Simulation summary

Re1 S1 Se1 [R3m] was studied in r2SCAN+D3(BJ), where its electronic DOS in a window of about ±0.2 eV centered on the Fermi energy equals 0.910 states/eV per atom and its mean magnitude of the group velocity on the Fermi surface equals 2.555 10⁵ m/s.

Ga4 Mo1 [Immm] was studied in WC, where its electronic DOS in a window of about ±0.2 eV centered on the Fermi energy equals 0.342 states/eV per atom.

B2 AuZn [Pm-3m] was studied in PW91, where its electronic DOS in a window of about ±0.2 eV centered on the Fermi energy equals 0.230 states/eV per atom and its mean magnitude of the group velocity on the Fermi surface equals 14.95 10⁵ m/s.

Within DFT (PBE), Li2Be2CTe [P4mm] (at 10 GPa) is found to have an electronic DOS in a window of about ±0.2 eV centered on the Fermi energy of 0.160 states/eV per atom.

Within r2SCAN meta-GGA, bcc W is found to have an electronic DOS in a window of about ±0.2 eV centered on the Fermi energy of 0.384 states/eV per atom, a mean magnitude of the group velocity on the Fermi surface of 8.398 10⁵ m/s, a Voigt–Reuss–Hill shear modulus of 161.0 GPa, an aggregate Young's modulus Y (VRH) of 413.7 GPa, an elastic stiffness constant C11 of 553.1 GPa and an elastic stiffness constant C12 of 204.7 GPa. As measured, it has a shear modulus of 151.4 GPa (single crystal), a Young's modulus of 411 GPa (isotropic), a C11 of 501 GPa (bcc) and a C12 of 204.4 GPa (bcc, 298 K).

Within DFT (PBE), Co2 Rh1 Ru1 [P3m1] (-0.75% biaxial strain parallel to (0001)) is found to have an electronic DOS in a window of about ±0.2 eV centered on the Fermi energy of 1.027 states/eV per atom, a mean magnitude of the group velocity on the Fermi surface of 3.714 10⁵ m/s, a spin polarization near the Fermi level of -10.25 % and a highest spin moment of any atom of 1.766 μ_B.

Hf1 Pt1 Se6 Ti1 [P3m1] was studied in r2SCAN meta-GGA, where its electronic DOS in a window of about ±0.2 eV centered on the Fermi energy equals 0.165 states/eV per atom.

Within LAK, As1 In2 Sb1 Sc4 [P4/mmm] is found to have an electronic DOS in a window of about ±0.2 eV centered on the Fermi energy of 0.761 states/eV per atom.

Within rev-vdW-DF2, C3 Si3 Sn2 Ti2 [P3m1] is found to have an electronic DOS in a window of about ±0.2 eV centered on the Fermi energy of 0.563 states/eV per atom, a spin polarization near the Fermi level of 14.24 % and a highest spin moment of any atom of 0.378 μ_B.

Within DFT (PBE), Si1 Ti1 [Cmmm] ((010) in-plane biaxial strain of +1%, no out-of-plane cell relaxation) is found to have an electronic DOS in a window of about ±0.2 eV centered on the Fermi energy of 0.546 states/eV per atom, a mean magnitude of the group velocity on the Fermi surface of 4.384 10⁵ m/s, an E_strain of 2.975 meV/atom and a direction-averaged in-plane stress σip (positive for tension) of 3.165 GPa.

Cd3 Y1 [Fm-3m] (pressure: 3 GPa) was studied in r2SCAN+rVV10, where its electronic DOS in a window of about ±0.2 eV centered on the Fermi energy equals 0.286 states/eV per atom and its mean magnitude of the group velocity on the Fermi surface equals 9.264 10⁵ m/s.

TaAg3 [Pm-3m] (-3% uniaxial strain along [111]) was studied in DFT-LDA, where its electronic DOS in a window of about ±0.2 eV centered on the Fermi energy equals 1.894 states/eV per atom.